Relaxed structures from a DFT study of these cases:
- an O vacancy with 2 N in place of 2 O beside it near the interface of amorphous SiO2 on amorphous InGaZnO4 (model 2)
- an O vacancy near the interface of amorphous SiO2 on amorphous InGaZnO4 (model 2)

They can include metastable forms and reference structures, such as a clean host or a free molecule. Learned potentials proposed many of the starting structures, and made any amorphous part.

A periodic cell (Ga20In20N2O147Si35Zn20, charge +4, net moment 2 μB), relaxed in r2SCAN:
244
Lattice="11 0 0 0 11 0 0 0 26.7144" pbc="T T T"
In 8.302 5.899 0.039
O 3.356 9.043 0.058
O 0.987 1.848 0.203
Zn 10.31 2.927 0.271
In 10.67 8.628 0.264
O 6.14 9.695 0.349
O 5.886 1.806 0.383
O 7.485 3.951 0.673
O 6.584 7.123 0.847
Ga 2.478 10.505 0.896
Zn 0.277 5.899 1.258
N 9.633 7.049 1.296
Zn 2.787 7.644 1.385
O 0.898 9.814 1.423
O 3.906 6.129 1.689
Zn 4.77 1.964 1.893
Zn 1.854 2.482 1.88
O 9.526 2.581 1.972
O 3.709 0.279 2.05
O 1.065 4.319 2.077
In 7.571 9.46 2.092
In 5.674 6.486 2.614
O 1.389 6.921 2.711
O 3.493 3.11 2.827
In 7.847 3.514 2.886
Zn 9.989 1.104 3.137
In 2.743 5.216 3.159
Ga 9.202 6.902 3.159
O 3.131 8.796 3.217
O 0.794 1.768 3.399
O 6.305 2.014 3.428
O 9.264 5.085 3.389
O 7.428 7.686 3.449
Ga 4.236 10.198 3.486
O 6.09 10.163 3.482
O 6.336 4.785 3.561
In 10.843 3.743 3.711
O 8.658 10.831 3.668
Ga 1.351 8.386 3.833
Ga 7.019 0.566 4.325
Zn 4.517 2.36 4.374
O 10.321 7.739 4.434
O 4.295 6.209 4.453
O 9.238 2.529 4.582
Zn 1.787 0.796 4.691
O 0.783 10.005 4.745
O 3.796 0.525 4.768
Zn 9.745 9.623 4.814
O 1.417 4.704 5.077
Zn 6.777 8.368 5.246
Ga 5.655 5.037 5.29
O 1.855 7.709 5.567
O 4.901 8.956 5.59
Ga 3.709 7.533 5.659
O 4.389 3.658 5.774
O 6.481 0.789 6.137
O 8.285 9.41 6.137
In 0.253 6.422 6.164
O 6.47 6.6 6.159
O 2.01 1.935 6.28
Ga 2.539 3.713 6.255
O 7.089 4.064 6.292
In 9.134 3.171 6.503
O 9.537 5.272 6.453
In 4.518 10.774 6.607
Ga 1.019 9.666 6.655
O 10.821 0.047 7.047
Ga 7.824 5.711 7.05
O 3.941 6.571 7.2
Zn 6.226 2.643 7.295
O 2.708 9.823 7.323
Zn 7.868 0.174 7.451
O 10.923 8.346 7.478
Ga 0.743 1.502 7.607
O 10.792 3.064 7.73
Ga 9.093 8.733 7.671
O 8.087 2.07 8.05
O 2.628 4.101 8.049
Zn 5.619 6.949 8.127
O 0.962 6.09 8.249
O 8.47 7.113 8.151
Ga 2.858 5.949 8.521
O 4.575 0.488 8.557
Zn 3.36 2.478 8.888
O 6.912 5.422 8.857
O 5.5 8.654 8.945
O 8.358 9.937 8.867
O 5.401 2.98 8.966
Zn 0.257 4.424 9.017
O 1.731 1.387 9.15
In 3.598 9.589 9.232
Ga 0.626 7.785 9.328
O 2.539 7.662 9.629
Ga 8.628 2.555 9.805
O 4.221 5.769 9.836
Ga 8.649 6.098 9.769
Ga 5.626 4.538 9.941
O 10.008 1.401 10.133
O 9.353 4.324 10.074
O 0.468 9.52 10.111
Zn 9.767 10.474 10.183
O 10.26 7.018 10.258
In 5.272 1.281 10.49
In 6.903 8.863 10.476
Ga 0.72 1.877 10.598
O 3.742 2.672 10.838
O 0.999 3.749 10.846
O 7.349 2.038 11.054
O 7.824 7.027 11.127
O 3.498 10.513 11.076
Ga 3.714 6.999 11.262
O 6.049 10.575 11.376
O 8.659 9.644 11.615
Ga 2.72 3.836 11.741
O 6.007 4.646 11.716
In 1.584 10.027 11.801
O 5.333 7.837 11.898
Zn 10.523 4.592 12.011
O 0.956 1.026 12.165
O 3.026 5.585 12.3
In 9.664 7.86 12.265
O 2.74 8.191 12.364
In 7.544 0.264 12.618
Zn 7.037 3.303 12.659
O 10.833 6.249 12.832
In 6.727 6.306 12.806
In 4.378 9.591 12.89
Zn 1.47 7.009 13.334
O 8.216 4.677 13.437
O 0.351 8.966 13.361
O 6.179 1.839 13.512
O 2.594 3.325 13.484
O 10.421 3.39 13.632
O 9.072 0.751 13.798
O 8.189 7.504 13.814
O 2.483 10.423 13.839
In 0.984 2.001 13.997
O 5.748 10.47 14.179
In 3.471 4.977 14.369
O 5.315 6.114 14.414
Si 1.179 9.78 14.545
Si 9.253 4.067 14.576
Si 5.665 0.984 14.813
O 0.199 0.004 15.005
Si 9.546 10.983 15.117
O 2.223 6.452 15.177
O 8.88 9.533 15.222
O 4.182 1.412 15.295
Si 8.228 8.073 15.34
O 8.33 3.033 15.405
O 4.106 8.179 15.581
O 9.95 5.013 15.704
Si 5.351 7.135 15.72
O 1.7 2.368 15.829
O 6.685 7.995 15.837
O 1.511 8.865 15.817
O 6.661 1.172 16.082
Si 2.619 7.736 16.134
Si 3.223 2.305 16.236
O 3.943 3.872 16.204
O 9.106 7.303 16.432
O 9.247 0.793 16.468
Si 8.059 1.881 16.508
Si 9.52 5.865 17.029
O 5.063 6.141 16.96
Si 4.694 4.659 17.481
O 8.258 5.158 17.748
O 2.718 7.56 17.717
O 3.282 1.882 17.778
O 6.004 3.875 17.91
O 8.117 2.493 17.993
O 10.656 6.11 18.154
O 0.935 0.637 18.481
Si 7.527 3.914 18.467
O 3.672 4.706 18.704
Si 2.162 1.654 18.915
Si 2.736 7.816 19.323
O 10.001 9.706 19.296
O 1.475 3.018 19.438
Si 0.031 10.932 19.632
Si 10.95 6.462 19.722
O 3.196 9.312 19.729
O 1.265 7.395 19.832
O 3.039 0.962 20.094
O 7.621 4.051 20.065
O 3.815 6.886 20.074
Si 3.869 5.288 20.217
O 9.765 7.338 20.43
O 10.168 1.038 20.468
O 0.157 5.055 20.518
Si 9.378 8.898 20.601
O 1.097 10.358 20.728
Si 2.692 10.505 20.701
Si 1.295 3.925 20.762
O 5.282 4.9 20.822
O 7.772 9.045 20.91
O 2.682 4.683 21.114
Si 6.713 4.423 21.343
Si 9.627 0.436 21.873
O 8.008 0.528 21.935
O 9.921 9.8 21.895
O 1.004 2.944 22.024
Si 7.331 10.054 22.123
O 7.366 5.6 22.227
O 5.731 10.159 22.156
O 3.228 10.534 22.229
O 6.507 3.105 22.271
Si 4.572 10.813 23.044
O 10.343 1.182 23.111
Si 0.592 2.167 23.353
O 4.976 1.308 23.523
O 9.499 4.821 23.537
O 8.925 7.326 23.525
Si 5.704 2.767 23.604
Si 8.234 5.849 23.554
O 7.761 9.647 23.647
O 4.541 3.871 23.901
O 1.734 1.359 24.2
O 0.761 5.913 24.315
Si 8.749 8.647 24.433
O 0.248 3.254 24.513
O 2.581 8.004 24.467
O 4.376 10.088 24.527
Si 10.669 4.75 24.617
O 6.71 2.774 24.904
O 7.437 5.62 24.931
Si 1.912 6.67 25.146
O 10.107 9.187 25.105
Si 3.815 8.713 25.229
Si 3.928 4.309 25.334
O 3.19 5.716 25.341
O 5.167 7.826 25.364
N 9.101 1.568 25.692
Si 2.118 1.796 25.717
O 7.849 8.195 25.744
O 2.84 3.223 25.815
O 8.745 0.534 26.021
O 10.199 4.77 26.207
Zn 5.11 0.191 26.279
O 3.139 0.659 26.28
Si 6.366 3.242 26.429
O 5.114 4.269 26.433
Si 6.362 8.217 26.372
O 1.289 7.096 26.603

A periodic cell (Ga20In20N2O147Si35Zn20, charge +3, net moment 1 μB), relaxed in r2SCAN:
244
Lattice="11 0 0 0 11 0 0 0 26.7144" pbc="T T T"
In 8.253 5.828 0.013
O 3.234 8.99 0.052
O 0.878 1.877 0.199
Zn 10.183 2.939 0.282
O 5.78 1.752 0.383
O 6.019 9.606 0.442
In 10.1 8.914 0.648
O 7.413 3.885 0.683
O 6.538 7.001 0.809
Ga 2.364 10.406 0.951
Zn 2.711 7.418 1.143
Zn 0.263 5.937 1.194
N 9.587 6.91 1.294
O 3.925 6.071 1.666
O 0.895 9.635 1.693
Zn 1.772 2.553 1.849
Zn 4.699 1.97 1.904
O 3.724 0.156 2.005
O 9.501 2.663 2.036
O 1.045 4.387 2.104
In 7.662 9.615 2.07
In 5.663 6.523 2.62
O 1.48 6.996 2.68
O 3.438 3.099 2.805
In 7.81 3.561 2.955
Ga 9.132 6.902 3.14
Zn 9.968 1.192 3.246
In 2.737 5.257 3.173
O 0.782 1.833 3.406
O 6.268 2.035 3.435
O 7.388 7.729 3.398
Ga 4.272 10.262 3.511
O 6.278 4.808 3.588
O 9.196 5.127 3.587
O 6.121 10.161 3.582
In 10.82 3.816 3.725
Ga 1.217 8.515 3.699
O 3.21 8.825 3.756
O 8.625 10.96 3.776
O 10.277 7.868 4.281
Ga 6.992 0.635 4.399
Zn 4.517 2.461 4.38
O 4.287 6.303 4.41
Zn 1.786 0.852 4.696
O 9.239 2.607 4.657
O 0.727 10.124 4.706
O 3.826 0.608 4.765
Zn 9.713 9.695 4.825
O 1.363 4.769 5.108
Zn 6.818 8.47 5.149
Ga 5.607 5.13 5.319
Ga 3.555 7.749 5.409
O 1.659 7.846 5.567
O 4.305 3.775 5.73
O 5.015 8.958 5.898
O 6.492 0.868 6.204
In 0.229 6.461 6.212
O 6.473 6.67 6.167
O 8.284 9.442 6.164
O 2.005 1.978 6.283
Ga 2.49 3.768 6.279
O 7.03 4.144 6.313
In 9.133 3.347 6.544
Ga 0.979 9.64 6.592
In 4.505 10.882 6.631
O 9.471 5.442 6.667
O 3.804 6.723 7.008
O 10.79 0.053 7.054
Ga 7.7 5.772 7.229
O 2.659 9.916 7.292
Zn 8.011 0.261 7.43
Zn 6.296 2.686 7.357
Zn 5.416 7.669 7.543
O 10.846 8.362 7.512
Ga 0.719 1.512 7.594
O 10.84 3.131 7.704
Ga 9.025 8.733 7.722
O 8.16 2.146 8.061
O 2.644 4.161 8.071
O 1.018 6.142 8.259
O 8.177 7.263 8.341
Ga 2.952 6.044 8.456
O 4.503 0.607 8.568
Zn 3.378 2.503 8.886
O 8.368 10.019 8.884
O 5.396 3.048 8.979
Zn 0.431 4.424 9.02
O 7.306 5.04 8.973
O 5.41 8.813 8.996
O 1.733 1.405 9.124
In 3.483 9.726 9.235
Ga 0.66 7.811 9.317
O 2.583 7.712 9.614
Ga 8.707 2.64 9.82
O 4.314 5.836 9.764
Ga 8.724 6.064 9.829
Ga 5.726 4.629 9.902
O 10.053 1.426 10.133
O 0.537 9.555 10.107
O 9.548 4.325 10.213
O 10.269 7.084 10.236
Zn 9.818 10.495 10.165
In 6.938 8.842 10.42
In 5.339 1.328 10.471
Ga 0.773 1.887 10.604
O 3.736 2.595 10.857
O 1.109 3.746 10.855
O 7.409 2.076 11.043
O 3.499 10.565 11.108
Ga 3.775 7.034 11.202
O 7.864 7.013 11.167
O 6.096 10.595 11.339
O 8.706 9.642 11.598
Ga 2.815 3.85 11.732
O 5.997 4.674 11.716
In 1.602 10.031 11.843
O 5.385 7.861 11.88
Zn 10.589 4.589 11.99
O 0.964 1.029 12.178
O 3.112 5.609 12.265
In 9.683 7.86 12.277
O 2.792 8.204 12.343
In 7.607 0.283 12.564
Zn 7.052 3.329 12.631
In 6.744 6.323 12.818
O 10.887 6.259 12.804
In 4.432 9.623 12.838
Zn 1.521 7.028 13.299
O 0.393 8.955 13.399
O 6.238 1.839 13.493
O 2.631 3.365 13.485
O 8.212 4.686 13.462
O 10.441 3.403 13.626
O 9.1 0.739 13.805
O 8.224 7.501 13.847
O 2.521 10.416 13.865
In 1.016 2.03 13.982
O 5.781 10.469 14.167
In 3.514 5.011 14.351
O 5.348 6.145 14.439
Si 9.271 4.072 14.569
Si 1.22 9.782 14.578
Si 5.71 0.984 14.786
O 0.232 0.006 15.022
Si 9.581 10.979 15.124
O 2.259 6.474 15.164
O 4.225 1.431 15.251
O 8.923 9.528 15.252
O 8.371 3.032 15.415
Si 8.266 8.072 15.367
O 9.976 5.019 15.694
O 4.143 8.186 15.653
O 1.733 2.372 15.815
Si 5.387 7.144 15.759
O 6.726 7.997 15.881
O 1.55 8.878 15.863
O 6.689 1.174 16.072
Si 3.262 2.303 16.204
O 3.978 3.872 16.194
Si 2.646 7.73 16.156
O 9.275 0.789 16.476
Si 8.088 1.877 16.507
O 9.147 7.303 16.462
Si 9.554 5.852 17.029
O 5.105 6.13 16.986
Si 4.724 4.641 17.479
O 3.315 1.83 17.734
O 8.287 5.147 17.742
O 2.72 7.49 17.736
O 6.034 3.859 17.914
O 8.143 2.483 17.998
O 10.697 6.064 18.155
O 0.967 0.556 18.45
Si 7.557 3.907 18.468
O 3.695 4.654 18.698
Si 2.196 1.58 18.868
Si 2.767 7.732 19.342
O 10.05 9.605 19.279
O 1.506 2.94 19.397
Si 0.056 10.86 19.604
Si 10.986 6.377 19.731
O 3.216 9.232 19.74
O 1.308 7.295 19.872
O 3.088 0.887 20.037
O 7.657 4.064 20.064
O 3.858 6.807 20.087
Si 3.888 5.205 20.223
O 10.15 0.964 20.398
O 9.81 7.254 20.447
O 0.167 4.95 20.497
Si 9.417 8.814 20.593
Si 1.313 3.825 20.734
O 1.126 10.332 20.72
Si 2.724 10.453 20.683
O 5.28 4.768 20.842
O 7.809 8.917 20.913
O 2.685 4.604 21.098
Si 6.749 4.402 21.355
O 7.964 0.421 21.837
Si 9.588 0.379 21.805
O 9.943 9.757 21.858
O 1.034 2.812 21.97
Si 7.354 9.928 22.121
O 7.33 5.644 22.204
O 5.748 9.917 22.21
O 3.276 10.497 22.201
O 6.652 3.082 22.3
O 10.266 1.159 23.04
Si 4.618 10.692 23.044
Si 0.547 2.095 23.311
O 5.141 1.167 23.433
O 9.43 4.77 23.47
Si 8.202 5.84 23.547
Si 5.799 2.645 23.577
O 8.944 7.295 23.605
O 7.857 9.636 23.644
O 4.557 3.664 23.814
O 1.625 1.255 24.211
O 0.692 5.863 24.208
O 0.224 3.223 24.424
O 2.528 7.937 24.438
Si 10.611 4.703 24.543
Si 8.749 8.618 24.518
O 4.301 10.051 24.547
O 6.735 2.682 24.927
O 7.384 5.581 24.902
O 3.193 5.576 25.006
Si 1.899 6.537 25.036
Si 3.906 4.177 25.201
Si 3.726 8.667 25.225
O 10.051 9.145 25.304
O 5.072 7.783 25.407
N 9.072 1.588 25.634
Si 2.006 1.736 25.718
O 2.812 3.122 25.747
O 7.741 8.19 25.746
O 8.638 0.57 25.911
O 10.12 4.705 26.119
O 2.971 0.573 26.333
O 5.062 4.201 26.334
Zn 4.961 0.087 26.428
Si 6.309 3.174 26.427
Si 6.277 8.159 26.418
O 1.39 6.796 26.542

A periodic cell (Ga20In20N2O147Si35Zn20, charge +4), relaxed in r2SCAN:
244
Lattice="11 0 0 0 11 0 0 0 26.7144" pbc="T T T"
In 8.287 5.904 0.035
O 3.343 9.037 0.044
O 0.979 1.855 0.218
In 10.643 8.645 0.283
O 6.107 9.689 0.323
O 5.905 1.783 0.386
Zn 10.406 3.039 0.378
O 7.478 3.955 0.673
O 6.566 7.099 0.813
Ga 2.486 10.491 0.911
Zn 0.281 5.925 1.276
N 9.631 7.045 1.286
Zn 2.794 7.636 1.369
O 0.904 9.804 1.44
O 3.926 6.136 1.686
Zn 4.802 1.957 1.907
Zn 1.88 2.467 1.898
O 9.488 2.535 1.943
In 7.669 9.57 2.019
O 3.719 0.284 2.051
O 1.052 4.307 2.059
In 5.694 6.526 2.612
O 1.406 6.915 2.713
O 3.51 3.116 2.825
In 7.86 3.53 2.883
In 2.765 5.216 3.145
Ga 9.195 6.921 3.147
Zn 10.002 1.128 3.163
O 3.139 8.809 3.193
O 0.804 1.794 3.414
O 6.314 2.034 3.438
O 9.288 5.096 3.356
O 7.445 7.727 3.413
Ga 4.267 10.193 3.484
O 6.121 10.179 3.453
O 6.359 4.815 3.555
In 10.873 3.778 3.748
O 8.679 10.874 3.731
Ga 1.363 8.399 3.818
Ga 7.02 0.573 4.329
Zn 4.527 2.367 4.382
O 4.305 6.221 4.448
O 10.33 7.752 4.419
O 9.267 2.578 4.58
Zn 1.802 0.8 4.691
O 0.8 10.015 4.74
O 3.809 0.531 4.761
Zn 9.753 9.63 4.817
O 1.44 4.72 5.072
Zn 6.791 8.391 5.205
Ga 5.671 5.055 5.28
O 1.866 7.724 5.557
O 4.906 8.974 5.557
Ga 3.719 7.545 5.65
O 4.407 3.673 5.773
O 6.478 0.803 6.142
O 6.486 6.623 6.146
O 8.287 9.416 6.143
In 0.261 6.446 6.161
O 2.027 1.949 6.277
Ga 2.558 3.726 6.255
O 7.1 4.081 6.291
O 9.55 5.286 6.429
In 9.139 3.185 6.51
Ga 1.032 9.676 6.647
In 4.525 10.783 6.604
O 10.837 0.059 7.039
Ga 7.839 5.731 7.036
O 3.951 6.592 7.197
Zn 6.23 2.658 7.291
O 2.72 9.827 7.321
Zn 7.868 0.178 7.449
O 10.932 8.36 7.474
Ga 0.754 1.514 7.6
O 10.804 3.078 7.725
Ga 9.1 8.743 7.671
O 8.092 2.077 8.047
O 2.64 4.115 8.047
Zn 5.635 6.967 8.111
O 8.494 7.115 8.147
O 0.97 6.102 8.244
Ga 2.867 5.966 8.518
O 4.581 0.497 8.558
O 6.915 5.442 8.85
Zn 3.367 2.488 8.887
O 5.508 8.666 8.941
O 8.363 9.945 8.868
O 5.408 2.993 8.964
Zn 0.269 4.435 9.015
O 1.738 1.397 9.145
In 3.605 9.598 9.232
Ga 0.631 7.793 9.327
O 2.544 7.673 9.629
Ga 8.633 2.561 9.804
O 4.221 5.776 9.838
Ga 8.655 6.105 9.767
Ga 5.633 4.555 9.934
O 10.014 1.408 10.129
O 9.357 4.331 10.069
O 0.468 9.526 10.113
Zn 9.769 10.482 10.187
O 10.269 7.02 10.261
In 5.282 1.291 10.485
In 6.907 8.87 10.476
Ga 0.727 1.882 10.593
O 3.745 2.672 10.837
O 1.005 3.755 10.843
O 7.355 2.042 11.054
O 7.829 7.032 11.126
O 3.498 10.515 11.077
Ga 3.716 7.005 11.262
O 6.051 10.582 11.375
O 8.662 9.649 11.617
Ga 2.727 3.841 11.739
O 6.011 4.654 11.711
In 1.586 10.029 11.803
O 5.336 7.843 11.898
Zn 10.53 4.598 12.008
O 0.957 1.028 12.16
O 3.031 5.59 12.301
In 9.666 7.863 12.266
O 2.743 8.194 12.367
In 7.544 0.268 12.622
Zn 7.035 3.308 12.656
In 6.728 6.311 12.806
O 10.834 6.252 12.835
In 4.379 9.598 12.887
Zn 1.47 7.013 13.337
O 8.212 4.681 13.438
O 0.354 8.966 13.365
O 6.177 1.845 13.513
O 2.594 3.329 13.481
O 10.418 3.393 13.625
O 9.074 0.751 13.8
O 8.189 7.508 13.815
O 2.484 10.427 13.84
In 0.982 2.004 13.99
O 5.748 10.475 14.18
In 3.47 4.98 14.37
O 5.316 6.115 14.418
Si 1.182 9.782 14.548
Si 9.252 4.067 14.573
Si 5.663 0.989 14.814
O 0.199 0.004 15.008
Si 9.547 10.983 15.12
O 2.223 6.455 15.179
O 8.879 9.534 15.226
O 4.18 1.415 15.297
Si 8.23 8.072 15.342
O 8.33 3.031 15.4
O 4.109 8.177 15.591
O 9.949 5.01 15.703
Si 5.352 7.131 15.727
O 1.693 2.37 15.823
O 6.688 7.988 15.845
O 1.516 8.869 15.822
O 6.659 1.175 16.082
Si 2.62 7.735 16.14
Si 3.215 2.306 16.234
O 3.935 3.873 16.205
O 9.114 7.303 16.43
O 9.246 0.794 16.47
Si 8.059 1.883 16.506
Si 9.517 5.861 17.027
O 5.058 6.137 16.965
Si 4.686 4.655 17.485
O 8.247 5.161 17.739
O 2.713 7.551 17.723
O 3.266 1.885 17.776
O 5.997 3.87 17.911
O 8.117 2.497 17.991
O 10.651 6.094 18.158
O 0.923 0.627 18.475
Si 7.521 3.917 18.463
O 3.664 4.694 18.709
Si 2.147 1.645 18.913
Si 2.73 7.8 19.33
O 9.987 9.695 19.29
O 1.456 2.999 19.455
Si 0.02 10.92 19.626
Si 10.942 6.448 19.725
O 3.191 9.295 19.739
O 1.256 7.382 19.835
O 3.032 0.947 20.083
O 7.616 4.057 20.061
O 3.803 6.866 20.085
Si 3.858 5.268 20.226
O 9.755 7.326 20.427
O 10.158 1.029 20.461
O 0.147 5.044 20.526
Si 9.365 8.884 20.595
O 1.087 10.347 20.721
Si 2.681 10.496 20.697
Si 1.278 3.908 20.778
O 5.27 4.877 20.833
O 7.758 9.023 20.905
O 2.672 4.659 21.123
Si 6.713 4.422 21.344
Si 9.602 0.425 21.859
O 7.983 0.514 21.904
O 9.904 9.79 21.886
O 0.975 2.939 22.049
Si 7.313 10.039 22.111
O 7.362 5.609 22.217
O 5.712 10.135 22.153
O 3.215 10.542 22.226
O 6.531 3.105 22.279
Si 4.562 10.809 23.039
O 10.298 1.166 23.11
Si 0.549 2.146 23.366
O 4.99 1.3 23.515
O 9.499 4.828 23.522
Si 8.232 5.853 23.545
O 8.925 7.332 23.52
Si 5.723 2.756 23.607
O 7.756 9.656 23.64
O 4.56 3.861 23.902
O 1.691 1.334 24.21
O 0.775 5.869 24.317
Si 8.736 8.648 24.428
O 0.18 3.214 24.536
O 2.569 7.986 24.457
O 4.348 10.088 24.52
Si 10.655 4.732 24.615
O 6.732 2.752 24.909
O 7.436 5.617 24.919
Si 1.911 6.652 25.149
O 10.081 9.21 25.114
Si 3.8 8.705 25.214
Si 3.925 4.294 25.327
O 3.2 5.71 25.349
O 5.154 7.822 25.34
Si 2.095 1.789 25.717
O 7.832 8.198 25.732
O 2.81 3.22 25.773
N 9.007 1.216 25.9
O 8.579 0.224 26.193
O 10.183 4.776 26.202
Zn 5.077 0.182 26.289
O 3.12 0.66 26.288
Si 6.371 3.225 26.433
O 5.099 4.226 26.436
Si 6.341 8.213 26.361
O 1.281 7.093 26.598

A periodic cell (Ga20In20N2O147Si35Zn20, charge +6), relaxed in r2SCAN:
244
Lattice="11 0 0 0 11 0 0 0 26.7144" pbc="T T T"
O 3.329 9.017 0.066
In 8.261 6.063 0.15
O 1.057 1.801 0.275
O 5.913 1.913 0.338
In 10.721 8.734 0.253
O 6.229 9.797 0.264
Zn 10.589 3.086 0.548
O 7.465 4.093 0.696
O 6.456 7.302 0.931
Ga 2.518 10.503 0.914
Zn 0.322 5.823 1.279
Zn 2.817 7.601 1.413
N 9.264 7.646 1.421
O 0.879 9.942 1.404
O 9.361 2.302 1.734
O 3.882 6.046 1.707
Zn 4.867 1.874 1.92
Zn 1.965 2.321 1.993
O 1.04 4.144 2.03
O 3.748 0.234 2.079
In 7.585 9.077 2.062
In 5.663 6.333 2.647
O 1.327 6.823 2.657
In 7.911 3.414 2.79
O 3.566 3.04 2.87
O 9.494 5.076 2.868
Zn 10.004 1.007 2.991
O 3.06 8.736 3.14
In 2.75 5.102 3.17
Ga 9.236 6.862 3.229
O 6.116 9.992 3.315
O 0.764 1.695 3.427
O 6.356 1.888 3.376
Ga 4.254 10.062 3.495
O 8.691 10.634 3.479
O 6.459 4.686 3.587
O 7.421 7.486 3.55
In 10.914 3.72 3.808
Ga 1.332 8.262 3.868
Ga 7.043 0.373 4.189
Zn 4.6 2.235 4.402
O 9.243 2.566 4.455
O 4.345 6.085 4.452
O 10.371 7.679 4.455
O 3.825 0.42 4.749
Zn 1.803 0.71 4.698
Zn 9.79 9.588 4.801
O 0.815 9.914 4.778
O 1.52 4.593 5.011
Ga 5.719 4.94 5.308
Zn 6.788 8.27 5.289
O 1.897 7.514 5.505
O 4.884 8.886 5.461
Ga 3.738 7.424 5.654
O 4.485 3.538 5.801
O 6.537 0.598 6.006
O 9.531 5.209 6.114
O 8.337 9.3 6.103
Ga 2.615 3.621 6.247
In 0.253 6.384 6.249
O 6.49 6.522 6.18
O 2.056 1.857 6.267
O 7.129 3.992 6.332
In 9.12 3.084 6.45
In 4.564 10.691 6.593
Ga 1.025 9.7 6.709
O 10.814 0.068 7.014
Ga 7.888 5.647 7.017
O 3.96 6.529 7.215
Zn 6.215 2.605 7.347
O 2.744 9.747 7.3
Zn 7.871 0.066 7.401
O 10.991 8.329 7.482
Ga 0.745 1.519 7.592
O 10.837 3.108 7.582
Ga 9.139 8.646 7.659
O 8.073 1.956 7.982
O 2.692 4.049 8.019
O 8.745 6.928 8.062
Zn 5.616 6.922 8.157
O 0.968 6.027 8.273
O 4.587 0.52 8.506
Ga 2.869 5.888 8.529
O 6.898 5.496 8.834
O 8.376 9.835 8.832
Zn 3.382 2.418 8.883
O 5.524 8.68 8.882
O 5.455 2.978 9.03
Zn 0.173 4.388 9.036
O 1.706 1.396 9.141
In 3.61 9.576 9.23
Ga 0.652 7.751 9.374
O 2.556 7.633 9.632
Ga 8.595 2.499 9.752
O 9.284 4.266 9.8
O 4.223 5.741 9.847
Ga 8.684 6.059 9.773
Ga 5.673 4.566 9.947
O 10.017 1.381 10.036
O 0.469 9.499 10.107
Zn 9.761 10.454 10.168
O 10.304 6.956 10.311
In 5.295 1.283 10.515
In 6.889 8.842 10.485
Ga 0.7 1.879 10.599
O 3.703 2.599 10.838
O 0.985 3.755 10.867
O 7.372 2.007 11.056
O 7.842 7.01 11.106
O 3.496 10.513 11.053
Ga 3.712 6.993 11.268
O 6.044 10.559 11.38
O 8.656 9.639 11.602
Ga 2.764 3.823 11.735
O 6.044 4.633 11.721
In 1.582 10.048 11.794
O 5.342 7.83 11.868
O 0.91 1.028 12.164
Zn 10.838 4.602 12.264
O 3.038 5.577 12.294
In 9.669 7.86 12.271
O 2.759 8.209 12.374
In 7.533 0.239 12.644
Zn 7.078 3.288 12.676
In 6.746 6.292 12.818
O 10.87 6.31 12.934
In 4.379 9.597 12.888
Zn 1.493 7.105 13.409
O 0.355 9.005 13.354
O 6.166 1.843 13.512
O 2.558 3.352 13.481
O 8.221 4.666 13.482
O 10.437 3.362 13.719
O 9.041 0.759 13.83
O 8.194 7.51 13.809
O 2.47 10.475 13.832
In 1.018 1.961 14.027
O 5.731 10.484 14.181
In 3.461 4.997 14.375
O 5.303 6.145 14.406
Si 1.174 9.818 14.545
Si 9.244 4.054 14.629
Si 5.654 0.998 14.824
O 0.189 0.032 15.022
Si 9.533 10.992 15.143
O 2.233 6.478 15.206
O 8.911 9.522 15.226
O 4.183 1.445 15.333
Si 8.229 8.076 15.341
O 8.316 3.029 15.458
O 4.105 8.217 15.578
O 9.945 5.009 15.745
Si 5.347 7.168 15.711
O 6.68 8.03 15.814
O 1.51 8.893 15.807
O 1.711 2.393 15.852
O 6.651 1.158 16.093
Si 2.625 7.775 16.145
O 3.943 3.922 16.217
Si 3.232 2.354 16.268
O 9.23 0.782 16.507
Si 8.037 1.868 16.546
O 9.071 7.293 16.451
O 5.068 6.187 16.963
Si 9.507 5.867 17.058
Si 4.684 4.715 17.5
O 2.714 7.625 17.731
O 3.279 2.006 17.832
O 8.267 5.146 17.803
O 8.065 2.477 18.037
O 5.978 3.917 17.956
O 10.646 6.143 18.177
O 0.934 0.761 18.499
Si 7.504 3.914 18.5
O 3.654 4.793 18.723
Si 2.163 1.768 18.964
Si 2.704 7.901 19.328
O 10.006 9.804 19.29
Si 0.03 0.034 19.62
O 1.445 3.086 19.562
Si 10.927 6.543 19.727
O 3.159 9.403 19.729
O 1.22 7.508 19.831
O 3.044 1.053 20.13
O 7.593 4.043 20.109
O 3.77 6.98 20.107
Si 3.853 5.385 20.229
O 9.714 7.42 20.407
O 10.134 1.103 20.497
O 0.151 5.173 20.584
Si 9.376 8.982 20.571
O 1.077 10.482 20.749
Si 2.678 10.592 20.705
Si 1.284 4.046 20.847
O 5.281 5.027 20.827
O 7.772 9.221 20.886
O 2.694 4.77 21.164
Si 6.661 4.439 21.354
Si 9.718 0.454 21.906
O 9.933 9.824 21.911
O 8.097 0.607 22.167
O 0.955 3.147 22.18
O 6.345 3.103 22.245
Si 7.328 10.129 22.157
O 5.744 10.33 22.176
O 3.211 10.599 22.24
O 7.335 5.535 22.33
Si 4.534 10.877 23.074
O 10.446 1.192 23.158
Si 0.622 2.278 23.463
Si 5.591 2.843 23.618
Si 8.186 5.826 23.649
O 8.912 7.29 23.562
O 4.933 1.347 23.665
O 9.431 4.773 23.706
O 7.715 9.619 23.66
O 4.436 3.932 23.949
O 1.808 1.495 24.251
N 8.486 1.526 24.312
O 0.727 5.881 24.353
Si 8.712 8.617 24.444
O 2.495 8.035 24.483
O 4.337 10.086 24.517
O 0.12 3.227 24.712
Si 10.622 4.769 24.758
O 6.685 2.916 24.87
O 7.41 5.656 25.048
O 8.474 0.766 25.09
O 10.027 9.243 25.118
Si 1.841 6.704 25.173
Si 3.758 8.728 25.219
O 5.114 7.84 25.345
Si 3.886 4.387 25.406
O 3.127 5.784 25.434
O 7.787 8.164 25.735
Si 2.183 1.832 25.797
O 2.844 3.285 25.949
Zn 5.151 0.267 26.258
O 3.208 0.675 26.3
Si 6.292 8.291 26.337
Si 6.371 3.373 26.431
O 5.124 4.396 26.437
O 10.221 4.927 26.383
O 1.176 7.127 26.623
